According to RPBE//r2SCAN+rVV10, the reaction O-GaMe2* + NH3 → O-GaMe(NH2)* + CH4 (co-reactant's ligand exchange; following O-H* + GaMe3 → O-GaMe2* + CH4; the grafted Ga is bonded to one O and one OH of the surface) on α-cristobalite SiO₂(101) surface with a single-silanol density of 4.9 nm⁻² (periodic surface cell, 1.63 nm²) (remark: not checked against measurements) has an E_ads of the unreacted molecule (negative = bound) of -0.75 eV, an overall reaction energy, from separated reactants to separated products of -0.51 eV, a reaction energy for the lowest-energy site found, between separated reactants and separated products of -0.73 eV, an E(adsorbed products) − E(separated reactants), before desorption of -0.39 eV and a desorption energy of the gaseous product of -0.12 eV.
At the G0W0 from r2SCAN + r2SCAN relaxation energies level, the point defect Ca_{C} in 4H-carborundum (Wyckoff 2b site, 4-fold coordinated by Si, mean neighbour distance 1.88 Å) (remark: an unsure finite-size correction; the host's gap may be too narrow; not converged with the cell's size; not checked against measurements) shows a charge-state transition level (4+/3+) referenced to the VBM of 0.39 eV and a charge-state transition level (3+/2+) referenced to the VBM of 1.02 eV.
At the DFT-r2SCAN level, an O atom (bonded to 1 In, 2 Ga and 1 Zn; 2.70 Å from the defect) at an O vacancy (charge 0; the missing O was bonded to 1 In, 1 Ga and 1 Zn; nearest metals Zn at 1.6 Å, Ga at 1.9 Å, In at 1.9 Å, Ga at 2.6 Å and Ga at 3.0 Å) in amorphous InGaZnO₄ (remark: such values missed their lab check; a learned potential made the glass) shows a ¹⁷O quadrupole coupling constant (C_Q) of -3.82 MHz and a η (EFG) of 0.36.
At the DD-PBE0 on HSE06 geometries level, the Fe_{Ga}-V_{N} complex in gallium mononitride (charge +1, spin 5/2, about Cs symmetry, nucleus: Ga with 4 N at 1.94 to 1.95 Å, 3.19 Å from the atom with the most spin, mean of 2 alike) (remark: the isotropic part lacks core polarization) shows an isotropic hf interaction constant a of ⁶⁹Ga of 8.82 MHz and a dipolar hyperfine coupling T(⁶⁹Ga) (A∥ = A_iso + 2T) of 1.31 MHz.
At the r2SCAN on r2SCAN+rVV10 geometries level, a free-standing ZrO₂ slab (parent phase: tetragonal P42/nmc, orientation: (112), cation layers: 8) (Miller indices referred to a 3.6 × 3.6 × 5.2 Å cell, under +1.5% biaxial strain, clean surfaces) (remark: not checked against measurements; it may have no barrier to the lower form; only metastable) shows a surface formation energy (mean of both faces, relative to the equally strained crystal) of 1.69 J m⁻², a total energy referenced to the zero-strain bulk monoclinic phase (space group P21/c) of 590.4 meV per cation and a size of the vacuum-level shift from one face to the other of 0.00 eV.
At the transition-state theory on r2SCAN+rVV10 level, the reaction O-[C3H9Si]* + Ti(NMe2)4 → O-Ti(NMe2)3* + [C3H9Si]NMe2 (Ti(NMe2)4 = tetrakis(dimethylamido)titanium) at a full inhibitor layer of (dimethylamino)trimethylsilane (bound by SiMe3(NMe2) + H* → SiC3H9* + C2H7N; 3.4 per nm²) on amorphous TiO₂ with 4.1 OH/nm² (at a gas pressure of 10 Pa, in a 1.46 nm² simulation cell) (remark: not checked against measurements; an unconfirmed saddle; one patch of a glass that a learned potential made; the separated products may be too high; with estimated vibrations) shows a log10 of the net rate per site in s⁻¹ at 150 °C, ignoring competing reactions of -27.5, a log10 of the net rate per site in s⁻¹ at 250 °C, ignoring competing reactions of -23.7 and a log10 of the net rate per site in s⁻¹ at 350 °C, ignoring competing reactions of -21.0.
At the transition-state theory on rev-vdW-DF2//r2SCAN+rVV10 level, the reaction [C5H7O2]* + Hf(NMe2)4 → NMe2* + [C5H7O2]Hf(NMe2)3* (Hf(NMe2)4 = tetrakis(dimethylamido)hafnium) at a full inhibitor layer of acetylacetone (enol) (bound by Hacac + OH* → C5H7O2* + H2O; 3.3 per nm²), less one molecule per cell, on amorphous HfO2 with 6.7 OH per nm² (1.19 nm² cell, gas at 10 Pa) (remark: not checked against measurements; from a constrained structure, not a true saddle; one patch of a glass that a learned potential made; other bonds change too; the constraint may raise the top; the product can fall back, so it assumes a further step that takes 1 s; with estimated vibrations) shows a log10 of the net rate per site in s⁻¹ at 150 °C, ignoring competing reactions of -25.1, a log10 of the net rate per site in s⁻¹ at 250 °C, ignoring competing reactions of -23.1 and a log10 of the net rate per site in s⁻¹ at 350 °C, ignoring competing reactions of -22.7.
According to LAK on r2SCAN geometries, Ga-substituted Si₃Ge (P-4m2, 12.5% of the Ge sublattice, dopant concentration 1.5×10²¹ cm⁻³) (ordered alloy, neutral dopants in a periodic supercell, undoped r2SCAN lattice parameters, without SOC) (remark: not checked against measurements) has a relative band velocity at EF (doped/undoped, with the dopant-array band-folding correction) of 1, a spectral weight of the band crossing EF after unfolding of 83 %, a Ga character of the band at the Fermi surface of 9.6 % and a band weight on replaced host atom (undoped, at FS) of 4.2 %.
According to r2SCAN + T-matrix and Boltzmann transport, Sn on Al's site in α-Al2O3 (R-3c) (charge +1, no free-carrier scattering, 1e20 defects/cm³) (remark: this method missed its lab check on dopants that give free carriers; the defect's scattering is probably a little low) has an average rate of phonon scattering by defects at 2 THz of 1.2 ns⁻¹, an average rate of phonon scattering by defects at 3 THz of 9.6 ns⁻¹, an average rate of phonon scattering by defects at 4 THz of 78 ns⁻¹, an average rate of phonon scattering by defects at 6 THz of 180 ns⁻¹, an average rate of phonon scattering by defects at 8 THz of 100 ns⁻¹ and an average rate of phonon scattering by defects at 12 THz of 120 ns⁻¹.
At the DFT-HSE06 level, the point defect Bᵢ in rhombohedral barium metatitanate (R3m) (remark: this charge state isn't settled) shows a nearest-neighbour B–O distance, charge state +3 of 1.35 Å and a nearest-neighbour B–O distance, charge state +2 of 1.36 Å.
At the B2GP-PLYP-D3(BJ)//ωB97X-D3(BJ) level, the gas-phase dissociative ionization e⁻ + GaMeBr2 → GaBr2⁺ + CH3 + 2 e⁻ (remark: not checked against measurements) shows a thermochemical threshold Eth(0 K) of 10.83 eV.
At the DFT-HSE06 level, the point defect Mg_{Al} in aluminium nitride (using elemental reference phases for the atomic chemical potentials) (remark: not checked against measurements) shows a defect formation energy at mid-gap of 1.84 eV, a lowest-formation-energy charge state at midgap of -1 e, a formation energy (charge 0, Fermi level at VBM) of 3.97 eV and a formation energy (charge -1, Fermi level at VBM) of 4.64 eV.
According to rev-vdW-DF2, H₂O on the (0001) surface of cobalt has a smallest bond length between O of the adsorbate and Co of the surface of 2.19 Å and an O–H bond distance in the adsorbate of 0.98 Å.
At the binary-encounter-Bethe (BEB) theory on Hartree-Fock orbitals with an ωB97M-V threshold level, gaseous P(OMe)3 (name: trimethoxyphosphine) (remark: not checked against measurements) shows a total electron-impact ionization cross section at 70 eV of 15.1 Å², a total electron-impact ionization cross section at 100 eV of 15.1 Å², a total electron-impact ionization cross section at 200 eV of 12.5 Å², a total electron-impact ionization cross section at 500 eV of 7.56 Å² and a total electron-impact ionization cross section at 1000 eV of 4.64 Å².
According to DFT-r2SCAN, the sessile Lomer edge dislocation in boron monophosphide (F-43m) (Burgers vector 1/2⟨110⟩, line along ⟨110⟩, glide plane (001), core structure: 5/7 ring, dipole array with cores 15 Å apart) (remark: not checked against measurements; the crystal between the cell's cores is strongly sheared) has a smallest B-P bond distance at the P core of the dislocation of 1.87 Å, a largest B–P bond distance at the P core of 2.22 Å and a P–P bond distance in the P core of 2.25 Å.
According to PBEsol + defect scattering theory, the point defect Niᵢ in nickel disilicide (Fm-3m) (remark: not checked against measurements; the real crystal may never be dilute in its defects) has a dilute-limit defect resistivity per at.% of 7.10 μΩ cm per at.%.